Simulation summary

## monoclinic LiCaYMgS₄ (space group P2/m)
DFT-r2SCAN results
electronic permittivity by r2SCAN: 5.07

## rhombohedral ordered CdTe₀.₇₅S₀.₂₅ (space group R3m)
DFT-r2SCAN results
electronic permittivity by r2SCAN: 7.23

## trigonal LiZr₂N₃ (space group P3₁12)
DFT-r2SCAN results
electronic permittivity by r2SCAN: 9.19

## orthorhombic Na₂PdSe₂ (space group Immm)
DFT-r2SCAN results
electronic permittivity by r2SCAN: 7.61